Relaxed structures from a DFT study of Mg on Si's site at the Si core of the Frank partial of vacancy type in SiC (P63mc)

They can include metastable forms and reference structures, such as a clean host or a free molecule. Learned potentials proposed many of the starting structures, and made any amorphous part.

The defect in the perfect supercell (C384MgSi383, charge -2), relaxed in r2SCAN:
768
Lattice="15.992 -20.1532 0 15.992 20.1532 0 0 0 12.3107" pbc="T T T"
C 15.992 -18.082 0
Si 17.748 -17.625 0
C 17.793 -15.713 0
Si 15.992 -15.138 0
C 10.66 -13.225 0
C 15.993 -13.227 0
C 21.324 -13.227 0
Si 14.218 -12.599 0
Si 19.545 -12.596 0
C 8.884 -10.701 0
C 14.216 -10.698 0
C 19.547 -10.698 0
Si 10.661 -10.077 0
Si 15.993 -10.079 0
Si 21.323 -10.078 0
C 10.662 -8.188 0
C 15.993 -8.187 0
C 21.324 -8.188 0
Si 7.108 -7.558 0
Si 12.439 -7.558 0
Si 17.77 -7.558 0
Si 23.101 -7.557 0
C 7.112 -5.665 0
C 12.44 -5.663 0
C 17.77 -5.662 0
C 23.1 -5.663 0
Si 5.331 -5.038 0
Si 10.662 -5.039 0
Si 15.993 -5.04 0
Si 21.325 -5.039 0
Si 26.658 -5.034 0
C 5.338 -3.153 0
C 10.665 -3.151 0
C 15.993 -3.151 0
C 21.322 -3.151 0
C 26.653 -3.149 0
Si 3.55 -2.521 0
Si 8.886 -2.52 0
Si 14.216 -2.52 0
Si 19.547 -2.52 0
Si 24.881 -2.517 0
C 30.006 -0.696 0
C 3.56 -0.63 0
C 8.892 -0.625 0
C 14.217 -0.625 0
C 19.544 -0.625 0
C 24.867 -0.624 0
Si 5.323 -0.006 0
Si 10.663 -0.002 0
Si 15.993 -0.001 0
Si 21.323 -0.002 0
Si 26.655 -0.006 0
C 5.334 1.887 0
C 10.665 1.887 0
C 15.993 1.887 0
C 21.322 1.887 0
C 26.651 1.888 0
Si 7.104 2.515 0
Si 12.439 2.518 0
Si 17.77 2.518 0
Si 23.102 2.517 0
Si 28.441 2.512 0
C 7.111 4.413 0
C 12.44 4.413 0
C 17.77 4.413 0
C 23.099 4.413 0
C 28.432 4.418 0
Si 5.329 5.033 0
Si 10.662 5.036 0
Si 15.993 5.037 0
Si 21.325 5.036 0
Si 26.66 5.034 0
C 10.662 6.925 0
C 15.993 6.924 0
C 21.323 6.925 0
Si 8.884 7.556 0
Si 14.216 7.557 0
Si 19.547 7.557 0
Si 24.878 7.556 0
C 14.216 9.449 0
C 19.547 9.45 0
C 8.885 9.451 0
Si 10.662 10.076 0
Si 15.993 10.077 0
Si 21.324 10.075 0
C 10.661 11.962 0
C 15.993 11.96 0
C 21.325 11.96 0
Si 12.439 12.597 0
Si 17.768 12.6 0
C 12.437 14.485 0
C 17.769 14.487 0
Si 15.992 15.14 0
C 15.992 17.018 0
Si 14.191 17.652 0
Mg 15.99 20.126 0
Si 15.115 -17.624 1.521
Si 13.328 -15.112 1.543
Si 18.66 -15.112 1.536
C 13.322 -13.218 1.539
C 18.661 -13.218 1.543
Si 11.55 -12.595 1.538
Si 16.88 -12.599 1.537
C 11.548 -10.698 1.539
C 16.882 -10.698 1.539
C 22.212 -10.701 1.539
Si 7.997 -10.078 1.539
Si 13.327 -10.079 1.538
Si 18.658 -10.079 1.539
C 7.997 -8.19 1.539
C 13.327 -8.188 1.539
C 18.658 -8.188 1.539
C 23.988 -8.19 1.539
Si 9.773 -7.558 1.539
Si 15.104 -7.558 1.539
Si 20.435 -7.558 1.539
Si 25.767 -7.557 1.539
C 9.776 -5.663 1.539
C 15.105 -5.662 1.539
C 20.434 -5.663 1.539
C 25.765 -5.664 1.539
Si 7.997 -5.039 1.539
Si 13.328 -5.04 1.539
Si 18.659 -5.04 1.539
Si 23.991 -5.038 1.539
C 2.679 -3.169 1.539
C 8.002 -3.152 1.539
C 13.329 -3.151 1.539
C 18.657 -3.151 1.539
C 23.986 -3.151 1.539
C 29.311 -3.169 1.548
Si 6.219 -2.519 1.539
Si 11.551 -2.52 1.539
Si 16.882 -2.52 1.539
Si 22.213 -2.519 1.539
Si 27.546 -2.512 1.542
C 6.229 -0.625 1.539
C 11.554 -0.625 1.539
C 16.881 -0.625 1.539
C 22.206 -0.625 1.539
Si 7.997 -0.002 1.538
Si 13.328 -0.002 1.539
Si 18.658 -0.001 1.539
Si 23.987 -0.002 1.54
Si 29.305 -0.018 1.521
C 2.669 1.887 1.539
C 8.001 1.888 1.539
C 13.329 1.887 1.539
C 18.657 1.887 1.539
C 23.986 1.888 1.539
C 29.317 1.888 1.539
Si 4.434 2.512 1.539
Si 9.773 2.518 1.539
Si 15.105 2.518 1.539
Si 20.436 2.518 1.539
Si 25.77 2.515 1.538
C 4.448 4.414 1.541
C 9.776 4.413 1.539
C 15.105 4.412 1.539
C 20.434 4.413 1.539
C 25.764 4.414 1.539
Si 7.996 5.035 1.539
Si 13.328 5.037 1.539
Si 18.659 5.037 1.539
Si 23.991 5.035 1.539
C 7.997 6.926 1.539
C 13.328 6.924 1.539
C 18.658 6.925 1.539
C 23.988 6.926 1.539
Si 6.218 7.555 1.539
Si 11.55 7.557 1.539
Si 16.881 7.557 1.539
Si 22.213 7.556 1.539
C 11.55 9.45 1.539
C 16.881 9.449 1.539
C 22.212 9.45 1.539
Si 7.996 10.075 1.539
Si 13.328 10.077 1.539
Si 18.658 10.077 1.539
C 13.327 11.961 1.539
C 18.659 11.962 1.539
Si 15.105 12.6 1.537
Si 20.436 12.595 1.539
C 15.104 14.486 1.538
C 20.44 14.483 1.539
Si 13.327 15.115 1.542
Si 18.66 15.115 1.537
C 15.092 -15.712 1.558
C 27.504 -0.622 1.563
Si 2.659 -0.019 1.557
Si 16.893 17.652 1.558
C 0.99 -0.695 1.703
C 15.992 -18.265 3.076
Si 17.764 -17.642 3.069
C 17.769 -15.735 3.076
Si 15.988 -15.112 3.079
C 10.66 -13.226 3.078
C 15.995 -13.218 3.081
C 21.325 -13.226 3.079
Si 14.217 -12.597 3.077
Si 19.546 -12.595 3.079
C 8.884 -10.701 3.078
C 14.216 -10.698 3.078
C 19.548 -10.698 3.079
Si 10.662 -10.078 3.078
Si 15.993 -10.079 3.078
Si 21.323 -10.078 3.078
C 10.662 -8.188 3.078
C 15.993 -8.187 3.078
C 21.323 -8.188 3.078
Si 7.108 -7.557 3.078
Si 12.439 -7.558 3.078
Si 17.77 -7.558 3.078
Si 23.101 -7.557 3.078
C 7.111 -5.665 3.078
C 12.44 -5.663 3.078
C 17.77 -5.662 3.078
C 23.099 -5.664 3.078
Si 5.331 -5.037 3.077
Si 10.662 -5.039 3.078
Si 15.993 -5.04 3.078
Si 21.324 -5.039 3.078
Si 26.655 -5.038 3.079
C 5.338 -3.153 3.079
C 10.665 -3.151 3.078
C 15.993 -3.151 3.078
C 21.321 -3.151 3.078
C 26.648 -3.153 3.08
Si 3.555 -2.512 3.073
Si 8.886 -2.519 3.078
Si 14.217 -2.52 3.078
Si 19.547 -2.52 3.078
Si 24.877 -2.519 3.08
C 3.596 -0.622 3.093
C 8.892 -0.625 3.078
C 14.218 -0.625 3.077
C 19.543 -0.625 3.078
C 24.859 -0.625 3.085
C 30.205 -0.629 3.076
Si 0.024 -0.019 3.073
Si 5.345 -0.002 3.085
Si 10.664 -0.002 3.077
Si 15.993 -0.001 3.077
Si 21.322 -0.002 3.078
Si 26.64 -0.001 3.084
C 5.339 1.889 3.079
C 10.665 1.887 3.078
C 15.993 1.887 3.078
C 21.321 1.888 3.078
C 26.648 1.89 3.081
Si 7.107 2.518 3.078
Si 12.439 2.518 3.078
Si 17.77 2.518 3.078
Si 23.102 2.518 3.078
Si 28.436 2.513 3.071
C 7.112 4.414 3.079
C 12.44 4.413 3.078
C 17.769 4.413 3.078
C 23.099 4.413 3.078
C 28.426 4.415 3.08
Si 5.33 5.034 3.077
Si 10.662 5.036 3.078
Si 15.993 5.037 3.078
Si 21.325 5.037 3.078
Si 26.656 5.034 3.078
C 10.663 6.925 3.078
C 15.993 6.924 3.078
C 21.323 6.925 3.078
Si 8.884 7.556 3.078
Si 14.216 7.557 3.078
Si 19.547 7.557 3.078
Si 24.878 7.556 3.078
C 14.216 9.449 3.078
C 8.885 9.45 3.078
C 19.546 9.45 3.078
Si 10.662 10.075 3.078
Si 15.993 10.077 3.077
Si 21.323 10.076 3.078
C 10.661 11.961 3.078
C 15.992 11.961 3.078
C 21.324 11.962 3.079
Si 12.439 12.595 3.079
Si 17.769 12.598 3.078
C 12.435 14.482 3.081
C 17.77 14.486 3.078
Si 15.989 15.115 3.079
C 15.986 16.984 3.086
Si 14.218 17.633 3.073
Si 15.109 -17.64 4.609
C 15.103 -15.737 4.618
Si 13.328 -15.121 4.616
Si 18.654 -15.12 4.614
C 13.327 -13.226 4.617
C 18.659 -13.225 4.617
Si 11.552 -12.598 4.616
Si 16.882 -12.595 4.617
C 11.55 -10.701 4.616
C 16.883 -10.697 4.618
C 22.212 -10.701 4.617
Si 7.997 -10.078 4.617
Si 13.328 -10.079 4.617
Si 18.659 -10.077 4.617
C 7.997 -8.19 4.617
C 13.327 -8.188 4.617
C 18.658 -8.187 4.617
C 23.988 -8.19 4.617
Si 9.773 -7.558 4.617
Si 15.104 -7.558 4.616
Si 20.435 -7.558 4.617
Si 25.766 -7.558 4.617
C 9.776 -5.663 4.617
C 15.105 -5.662 4.617
C 20.434 -5.663 4.616
C 25.763 -5.666 4.617
Si 7.997 -5.038 4.617
Si 13.328 -5.04 4.617
Si 18.658 -5.04 4.616
Si 23.989 -5.039 4.617
C 8.002 -3.152 4.617
C 13.33 -3.151 4.616
C 18.657 -3.151 4.616
C 23.984 -3.152 4.618
C 29.315 -3.154 4.618
C 2.666 -3.149 4.615
Si 6.222 -2.518 4.617
Si 11.552 -2.52 4.616
Si 16.881 -2.52 4.616
Si 22.211 -2.52 4.617
Si 27.543 -2.519 4.616
C 0.885 -0.621 4.642
C 6.239 -0.625 4.622
C 11.556 -0.625 4.616
C 16.88 -0.625 4.616
C 22.203 -0.625 4.619
C 27.535 -0.625 4.618
Si 2.665 -0.007 4.614
Si 8.004 -0.002 4.619
Si 13.329 -0.002 4.616
Si 18.657 -0.001 4.616
Si 23.982 -0.001 4.62
Si 29.324 -0.006 4.609
C 2.667 1.888 4.616
C 8.003 1.888 4.617
C 13.33 1.887 4.616
C 18.657 1.887 4.616
C 23.984 1.888 4.618
C 29.317 1.888 4.616
Si 4.439 2.514 4.615
Si 9.774 2.518 4.617
Si 15.105 2.518 4.616
Si 20.435 2.518 4.616
Si 25.767 2.518 4.617
C 4.444 4.413 4.617
C 9.776 4.413 4.617
C 15.105 4.412 4.616
C 20.434 4.413 4.616
C 25.762 4.415 4.618
Si 7.996 5.036 4.617
Si 13.328 5.037 4.616
Si 18.659 5.037 4.616
Si 23.989 5.036 4.617
C 7.998 6.926 4.617
C 13.328 6.924 4.616
C 18.658 6.925 4.617
C 23.987 6.926 4.617
Si 6.219 7.555 4.617
Si 11.55 7.556 4.616
Si 16.881 7.557 4.616
Si 22.212 7.557 4.617
C 11.55 9.449 4.616
C 16.881 9.449 4.616
C 22.212 9.451 4.617
Si 7.996 10.075 4.617
Si 13.327 10.075 4.617
Si 18.658 10.077 4.617
C 13.326 11.959 4.617
C 18.658 11.962 4.617
Si 15.103 12.595 4.617
Si 20.434 12.598 4.616
C 15.101 14.481 4.619
C 20.435 14.49 4.617
Si 13.327 15.116 4.617
Si 18.654 15.121 4.614
Si 16.874 17.642 4.614
C 15.989 -18.261 6.155
Si 17.767 -17.641 6.155
C 17.77 -15.739 6.155
Si 15.991 -15.121 6.155
C 10.661 -13.226 6.155
C 15.994 -13.225 6.155
C 21.325 -13.227 6.155
Si 14.217 -12.599 6.155
Si 19.546 -12.599 6.155
C 8.885 -10.702 6.155
C 14.216 -10.7 6.155
C 19.548 -10.7 6.155
Si 10.663 -10.079 6.155
Si 15.993 -10.078 6.155
Si 21.323 -10.079 6.155
C 10.662 -8.189 6.155
C 15.992 -8.187 6.155
C 21.323 -8.189 6.155
Si 7.107 -7.557 6.155
Si 12.439 -7.558 6.155
Si 17.77 -7.558 6.155
Si 23.1 -7.558 6.155
C 7.109 -5.663 6.155
C 12.441 -5.663 6.155
C 17.77 -5.662 6.155
C 23.098 -5.664 6.155
Si 5.329 -5.036 6.155
Si 10.663 -5.04 6.155
Si 15.993 -5.04 6.155
Si 21.323 -5.039 6.155
Si 26.654 -5.038 6.155
C 5.334 -3.15 6.155
C 10.667 -3.151 6.155
C 15.993 -3.15 6.155
C 21.32 -3.151 6.155
C 26.649 -3.152 6.155
Si 3.551 -2.515 6.155
Si 8.888 -2.519 6.155
Si 14.217 -2.52 6.155
Si 19.546 -2.52 6.155
Si 24.877 -2.519 6.155
C 3.563 -0.624 6.155
C 8.899 -0.625 6.155
C 14.217 -0.625 6.155
C 19.541 -0.625 6.155
C 24.871 -0.625 6.155
C 30.202 -0.625 6.155
Si 0.002 -0.001 6.155
Si 5.335 -0.004 6.155
Si 10.668 -0.002 6.155
Si 15.993 -0.001 6.155
Si 21.318 -0.001 6.155
Si 26.655 -0.002 6.155
C 5.335 1.888 6.155
C 10.667 1.888 6.155
C 15.993 1.887 6.155
C 21.32 1.888 6.155
C 26.651 1.888 6.155
Si 7.107 2.517 6.155
Si 12.44 2.518 6.155
Si 17.77 2.518 6.155
Si 23.1 2.519 6.155
Si 28.436 2.514 6.155
C 7.11 4.413 6.155
C 12.441 4.413 6.155
C 17.77 4.413 6.155
C 23.097 4.414 6.155
C 28.429 4.414 6.155
Si 5.328 5.034 6.155
Si 10.662 5.037 6.155
Si 15.993 5.037 6.155
Si 21.323 5.037 6.155
Si 26.656 5.035 6.155
C 10.663 6.925 6.155
C 15.993 6.924 6.155
C 21.322 6.925 6.155
Si 8.885 7.556 6.155
Si 14.216 7.557 6.155
Si 19.547 7.557 6.155
Si 24.878 7.556 6.155
C 14.216 9.448 6.155
C 8.885 9.451 6.155
C 19.546 9.45 6.155
Si 10.662 10.075 6.155
Si 15.993 10.076 6.155
Si 21.323 10.077 6.155
C 10.661 11.961 6.155
C 15.993 11.959 6.155
C 21.323 11.964 6.155
Si 12.439 12.596 6.155
Si 17.769 12.599 6.155
C 12.436 14.486 6.155
C 17.769 14.489 6.155
Si 15.989 15.117 6.155
C 15.991 16.998 6.155
Si 14.215 17.635 6.155
Si 15.109 -17.64 7.702
C 15.103 -15.737 7.692
Si 13.328 -15.121 7.695
Si 18.654 -15.12 7.697
C 13.327 -13.226 7.694
C 18.659 -13.225 7.693
Si 11.552 -12.598 7.695
Si 16.882 -12.595 7.694
C 11.55 -10.701 7.694
C 16.883 -10.697 7.693
C 22.212 -10.701 7.694
Si 7.997 -10.078 7.694
Si 13.328 -10.079 7.694
Si 18.659 -10.077 7.693
C 7.997 -8.19 7.694
C 13.328 -8.188 7.694
C 18.658 -8.187 7.694
C 23.988 -8.19 7.694
Si 9.773 -7.558 7.694
Si 15.104 -7.558 7.694
Si 20.435 -7.558 7.694
Si 25.766 -7.558 7.694
C 9.776 -5.663 7.694
C 15.105 -5.662 7.694
C 20.434 -5.663 7.694
C 25.763 -5.666 7.694
Si 7.997 -5.038 7.694
Si 13.328 -5.04 7.694
Si 18.658 -5.04 7.694
Si 23.989 -5.039 7.694
C 8.002 -3.152 7.693
C 13.33 -3.151 7.694
C 18.657 -3.151 7.694
C 23.984 -3.152 7.693
C 29.315 -3.154 7.693
C 2.666 -3.149 7.695
Si 6.222 -2.518 7.694
Si 11.552 -2.52 7.694
Si 16.881 -2.52 7.694
Si 22.211 -2.52 7.693
Si 27.543 -2.519 7.695
C 0.885 -0.621 7.668
C 6.239 -0.625 7.688
C 11.556 -0.625 7.695
C 16.88 -0.625 7.695
C 22.203 -0.625 7.692
C 27.535 -0.625 7.692
Si 2.665 -0.007 7.697
Si 8.004 -0.002 7.691
Si 13.329 -0.002 7.695
Si 18.657 -0.001 7.695
Si 23.982 -0.001 7.691
Si 29.324 -0.006 7.702
C 2.667 1.888 7.695
C 8.003 1.888 7.694
C 13.33 1.887 7.694
C 18.657 1.887 7.694
C 23.984 1.889 7.693
C 29.317 1.888 7.695
Si 4.439 2.514 7.696
Si 9.774 2.518 7.694
Si 15.105 2.518 7.694
Si 20.435 2.518 7.694
Si 25.767 2.518 7.694
C 4.444 4.413 7.694
C 9.776 4.413 7.694
C 15.105 4.413 7.694
C 20.434 4.413 7.694
C 25.762 4.415 7.693
Si 7.996 5.036 7.694
Si 13.328 5.037 7.694
Si 18.659 5.037 7.694
Si 23.989 5.036 7.694
C 7.998 6.926 7.694
C 13.328 6.924 7.694
C 18.658 6.925 7.694
C 23.987 6.926 7.694
Si 6.219 7.555 7.694
Si 11.55 7.556 7.694
Si 16.881 7.557 7.694
Si 22.212 7.557 7.694
C 11.55 9.449 7.694
C 16.881 9.449 7.694
C 22.212 9.451 7.694
Si 7.996 10.075 7.694
Si 13.327 10.075 7.694
Si 18.658 10.077 7.694
C 13.326 11.959 7.693
C 18.658 11.962 7.694
Si 15.103 12.595 7.693
Si 20.434 12.598 7.694
C 15.101 14.481 7.692
C 20.435 14.49 7.694
Si 13.327 15.116 7.694
Si 18.654 15.121 7.696
Si 16.874 17.642 7.697
C 15.992 -18.265 9.234
Si 17.764 -17.642 9.241
C 17.769 -15.735 9.235
Si 15.988 -15.112 9.232
C 10.66 -13.226 9.233
C 15.995 -13.218 9.229
C 21.325 -13.226 9.232
Si 14.217 -12.597 9.234
Si 19.546 -12.595 9.232
C 8.884 -10.701 9.233
C 14.216 -10.698 9.233
C 19.548 -10.698 9.232
Si 10.662 -10.078 9.233
Si 15.993 -10.079 9.233
Si 21.323 -10.078 9.233
C 10.662 -8.188 9.233
C 15.993 -8.187 9.233
C 21.323 -8.188 9.233
Si 7.108 -7.557 9.233
Si 12.439 -7.558 9.233
Si 17.77 -7.558 9.233
Si 23.101 -7.557 9.233
C 7.111 -5.665 9.232
C 12.44 -5.663 9.233
C 17.77 -5.662 9.233
C 23.099 -5.664 9.233
Si 5.331 -5.037 9.234
Si 10.662 -5.039 9.233
Si 15.993 -5.04 9.233
Si 21.324 -5.039 9.233
Si 26.655 -5.038 9.232
C 5.338 -3.153 9.232
C 10.665 -3.151 9.233
C 15.993 -3.151 9.233
C 21.321 -3.151 9.233
C 26.648 -3.153 9.23
Si 3.555 -2.512 9.237
Si 8.886 -2.519 9.233
Si 14.217 -2.52 9.233
Si 19.547 -2.52 9.233
Si 24.877 -2.519 9.231
C 3.596 -0.622 9.217
C 8.892 -0.625 9.233
C 14.218 -0.625 9.233
C 19.543 -0.625 9.233
C 24.859 -0.625 9.225
C 30.205 -0.63 9.234
Si 0.024 -0.019 9.237
Si 5.345 -0.002 9.225
Si 10.664 -0.002 9.233
Si 15.993 -0.001 9.233
Si 21.322 -0.002 9.233
Si 26.64 -0.002 9.226
C 5.339 1.889 9.232
C 10.665 1.887 9.233
C 15.993 1.887 9.233
C 21.321 1.888 9.233
C 26.648 1.89 9.229
Si 7.107 2.518 9.233
Si 12.439 2.518 9.233
Si 17.77 2.518 9.233
Si 23.102 2.518 9.233
Si 28.436 2.513 9.24
C 7.112 4.414 9.232
C 12.44 4.413 9.233
C 17.769 4.413 9.233
C 23.099 4.413 9.233
C 28.426 4.415 9.231
Si 5.33 5.034 9.233
Si 10.662 5.036 9.233
Si 15.993 5.037 9.233
Si 21.325 5.037 9.233
Si 26.656 5.034 9.232
C 10.663 6.925 9.233
C 15.993 6.924 9.233
C 21.323 6.925 9.233
Si 8.884 7.556 9.233
Si 14.216 7.557 9.233
Si 19.547 7.557 9.233
Si 24.878 7.556 9.233
C 14.216 9.449 9.233
C 8.885 9.45 9.233
C 19.546 9.45 9.233
Si 10.662 10.075 9.233
Si 15.993 10.077 9.233
Si 21.323 10.076 9.232
C 10.661 11.961 9.233
C 15.992 11.961 9.233
C 21.324 11.962 9.232
Si 12.439 12.595 9.232
Si 17.769 12.598 9.233
C 12.435 14.482 9.23
C 17.77 14.486 9.233
Si 15.989 15.115 9.232
C 15.986 16.984 9.225
Si 14.218 17.633 9.238
C 0.99 -0.696 10.607
C 27.504 -0.622 10.748
Si 15.115 -17.624 10.79
C 15.092 -15.712 10.752
Si 13.328 -15.112 10.768
Si 18.66 -15.112 10.774
C 13.322 -13.218 10.771
C 18.661 -13.218 10.768
Si 11.55 -12.595 10.772
Si 16.88 -12.599 10.773
C 11.548 -10.698 10.772
C 16.882 -10.698 10.772
C 22.212 -10.701 10.772
Si 7.997 -10.078 10.772
Si 13.328 -10.079 10.772
Si 18.658 -10.079 10.771
C 7.997 -8.19 10.771
C 13.327 -8.188 10.772
C 18.658 -8.188 10.772
C 23.988 -8.19 10.772
Si 9.773 -7.558 10.772
Si 15.104 -7.558 10.772
Si 20.435 -7.558 10.772
Si 25.767 -7.557 10.772
C 9.776 -5.663 10.771
C 15.105 -5.662 10.772
C 20.434 -5.663 10.772
C 25.765 -5.664 10.772
Si 7.997 -5.039 10.772
Si 13.328 -5.04 10.772
Si 18.659 -5.04 10.772
Si 23.991 -5.038 10.772
C 2.679 -3.169 10.772
C 8.002 -3.152 10.771
C 13.329 -3.151 10.772
C 18.657 -3.151 10.772
C 23.986 -3.151 10.772
C 29.311 -3.169 10.762
Si 6.219 -2.519 10.772
Si 11.551 -2.52 10.772
Si 16.882 -2.52 10.772
Si 22.213 -2.519 10.772
Si 27.546 -2.512 10.768
C 6.229 -0.625 10.772
C 11.554 -0.625 10.772
C 16.881 -0.625 10.772
C 22.206 -0.625 10.771
Si 2.658 -0.019 10.753
Si 7.997 -0.002 10.772
Si 13.328 -0.002 10.772
Si 18.658 -0.001 10.772
Si 23.987 -0.002 10.771
Si 29.305 -0.019 10.789
C 2.668 1.887 10.772
C 8.001 1.888 10.772
C 13.329 1.887 10.772
C 18.657 1.887 10.772
C 23.986 1.888 10.771
C 29.317 1.888 10.771
Si 4.433 2.512 10.772
Si 9.773 2.518 10.772
Si 15.105 2.518 10.772
Si 20.436 2.518 10.772
Si 25.77 2.515 10.772
C 4.448 4.414 10.77
C 9.776 4.413 10.772
C 15.105 4.413 10.772
C 20.434 4.413 10.772
C 25.764 4.414 10.772
Si 7.996 5.035 10.772
Si 13.328 5.037 10.772
Si 18.659 5.037 10.772
Si 23.991 5.035 10.772
C 7.997 6.926 10.772
C 13.328 6.924 10.772
C 18.658 6.925 10.772
C 23.988 6.926 10.772
Si 6.218 7.555 10.772
Si 11.55 7.557 10.772
Si 16.881 7.557 10.772
Si 22.213 7.556 10.772
C 11.55 9.45 10.772
C 16.881 9.449 10.772
C 22.212 9.45 10.771
Si 7.996 10.075 10.772
Si 13.328 10.077 10.772
Si 18.658 10.077 10.772
C 13.327 11.961 10.772
C 18.659 11.961 10.772
Si 15.105 12.6 10.773
Si 20.436 12.595 10.772
C 15.104 14.486 10.773
C 20.44 14.482 10.772
Si 13.327 15.115 10.768
Si 18.66 15.115 10.773
Si 16.893 17.652 10.752
